DFT results

compound & space group & theory & calculated band gap [eV] \\
\hline
Li2Al2SeSCl4 & No. 1 & r2SCAN+rVV10 & 4.6 \\
PaNF2 & No. 63 & HSE & 3.8 \\